Relaxed structures from a DFT study of C on B's site next to Si on B's site in BN (P63/mmc); at the measured lattice

They can include metastable forms, forms that only their symmetry keeps from distorting, and reference structures, such as a clean host or a free molecule. Many lattices were held, and may come from another functional. Learned potentials proposed many of the starting structures, and made any amorphous part.

A supercell with the defect (82 B, 1 C, 84 N and 1 Si atoms, charge +1, net moment 1 μB), relaxed in HSE06:
168
Lattice="-8.764 6.5056 -6.661 -8.764 6.5056 6.661 8.764 6.5056 -6.661" pbc="T T T"
N 0.014 11.545 -11.653
B -1.224 12.296 -11.627
N -1.23 13.735 -11.64
B -6.262 9.405 -8.327
B -3.759 9.404 -8.331
B -1.254 9.405 -8.321
B 1.251 9.406 -8.322
B 3.754 9.406 -8.336
N -5.01 10.128 -8.331
N -2.506 10.128 -8.334
N -0.001 10.128 -8.329
N 2.503 10.13 -8.337
B -5.01 11.573 -8.324
B -2.506 11.574 -8.323
B -0.002 11.575 -8.331
N -6.263 12.296 -8.322
N -3.758 12.296 -8.322
N -1.253 12.297 -8.325
B -6.262 13.741 -8.324
B -3.758 13.742 -8.317
B -1.253 13.742 -8.323
N -5.011 14.464 -8.316
N -2.506 14.465 -8.318
B -5.011 15.91 -8.319
N -6.263 16.633 -8.321
N -6.243 5.062 -5.021
N -3.745 5.066 -5.032
N -1.244 5.067 -5.022
N 1.259 5.072 -4.992
B -7.494 5.776 -5.012
B -4.991 5.791 -5.036
B -2.493 5.791 -5.036
B 0.005 5.791 -5.012
B 2.502 5.811 -4.969
N -7.497 7.219 -5.016
N -4.997 7.233 -5.047
N -2.496 7.235 -5.048
N 0.006 7.234 -5.017
N 2.513 7.249 -4.981
N 5.027 7.235 -4.968
B -8.741 7.944 -4.997
B -6.247 7.951 -5.032
B -3.746 7.958 -5.047
B -1.245 7.957 -5.033
B 1.255 7.958 -4.998
B 3.772 7.962 -4.974
B 6.279 7.952 -4.973
N -8.74 9.389 -4.987
N -6.25 9.4 -5.025
N -3.749 9.403 -5.047
N -1.247 9.402 -5.026
N 1.254 9.398 -4.989
N 3.776 9.409 -4.972
B -9.987 10.093 -4.96
B -7.495 10.12 -4.998
B -4.997 10.123 -5.032
B -2.498 10.126 -5.033
B 0.002 10.123 -4.999
B 2.505 10.108 -4.959
N -7.499 11.578 -4.98
N -5.001 11.571 -5.016
N -2.501 11.571 -5.018
N -0.002 11.567 -4.981
B -6.242 12.293 -4.994
B -3.748 12.294 -5.015
B -1.252 12.294 -4.996
N -6.253 13.74 -4.983
N -3.753 13.739 -5.005
N -1.258 13.739 -4.988
B -7.472 14.481 -4.964
B -4.993 14.466 -4.999
B -2.502 14.465 -5.001
N -9.982 15.825 -4.984
N -7.485 15.907 -4.986
N -4.992 15.908 -5.006
B -8.725 16.613 -4.988
B -6.228 16.638 -5.005
N 3.757 5.098 -4.94
N 6.297 5.068 -4.934
B 5.024 5.794 -4.947
N -9.973 11.544 -4.926
B -8.744 12.277 -4.944
N -8.76 13.768 -4.933
C -9.937 14.444 -4.948
N -3.76 7.962 -1.943
N -5.01 5.793 -1.763
N -2.507 5.794 -1.757
B -5.013 7.237 -1.839
B -2.507 7.237 -1.834
N -6.261 7.96 -1.764
N -1.257 7.96 -1.755
B -3.759 9.408 -1.844
N -5.009 10.128 -1.767
N -2.507 10.128 -1.765
B -2.507 2.901 -1.675
B -0.003 2.9 -1.664
N -3.759 3.625 -1.689
N -1.255 3.624 -1.672
N 1.249 3.623 -1.663
B -6.262 5.069 -1.708
B -3.759 5.068 -1.743
B -1.255 5.068 -1.707
B 1.25 5.067 -1.67
N -7.513 5.792 -1.693
N -0.004 5.792 -1.685
B -7.514 7.237 -1.708
B -0.003 7.236 -1.709
N -8.765 7.96 -1.676
N 1.248 7.959 -1.67
B -11.27 9.404 -1.657
B -8.765 9.405 -1.675
B -6.262 9.406 -1.747
B -1.255 9.406 -1.748
B 1.249 9.405 -1.676
N -12.522 10.127 -1.66
N -10.017 10.128 -1.664
N -7.513 10.128 -1.695
N -0.004 10.127 -1.688
B -15.027 11.573 -1.663
B -12.523 11.573 -1.663
B -10.018 11.572 -1.661
B -7.512 11.573 -1.675
B -5.009 11.574 -1.71
B -2.507 11.575 -1.711
B -0.003 11.575 -1.676
N -13.775 12.296 -1.667
N -11.27 12.296 -1.67
N -8.765 12.296 -1.666
N -6.261 12.296 -1.677
N -3.758 12.297 -1.692
N -1.255 12.296 -1.674
B -13.775 13.742 -1.669
B -11.272 13.742 -1.663
B -8.765 13.742 -1.654
B -6.26 13.742 -1.662
B -3.758 13.743 -1.671
B -1.255 13.743 -1.664
N -15.027 14.465 -1.667
N -12.522 14.465 -1.669
N -10.017 14.465 -1.666
N -7.513 14.466 -1.661
N -5.01 14.466 -1.664
N -2.507 14.466 -1.663
Si -3.751 7.943 1.052
N -3.747 9.516 1.639
B -12.504 10.129 1.645
N -2.484 2.894 1.69
B -3.733 3.623 1.693
N -6.269 5.039 1.738
N -3.723 5.087 1.703
B -5.031 5.75 1.73
B -7.52 5.78 1.719
B -2.433 5.752 1.733
N -7.538 7.229 1.732
N -5.093 7.174 1.706
N -2.309 7.225 1.7
B -8.779 7.959 1.694
B -6.303 7.951 1.72
N -11.26 9.404 1.654
N -8.761 9.405 1.673
N -6.255 9.406 1.678
B -10.01 10.129 1.654
B -7.511 10.132 1.673
B -2.486 10.146 1.695
B -5.025 10.177 1.693
N -7.516 5.791 5
B -7.515 7.237 4.999
N -8.767 7.96 5.004
